DFT results

transition-state theory on r2SCAN+rVV10 predicts that a lone S ad-atom on W(100) (remark: this method missed its lab check on barriers; the slab's magnetism may be an artefact) has a hop frequency per pathway in the second easiest direction at 25 °C of 0.025 s⁻¹, a hop frequency per pathway in the second easiest direction at 100 °C of 19 s⁻¹, a hop frequency per pathway in the second easiest direction at 250 °C of 36000 s⁻¹ and a hop frequency per pathway in the second easiest direction at 400 °C of 2.4e+06 s⁻¹.
transition-state theory on r2SCAN+rVV10 predicts that a single Pb adatom on clean AlN(101̄0) (remark: this method missed its lab check on barriers; assumes that the spin changes freely along the path) has a hop frequency per pathway in the second easiest direction at 25 °C of 5.8e-07 s⁻¹, a hop frequency per pathway in the second easiest direction at 100 °C of 0.0037 s⁻¹, a hop frequency per pathway in the second easiest direction at 250 °C of 80 s⁻¹ and a hop frequency per pathway in the second easiest direction at 400 °C of 20000 s⁻¹.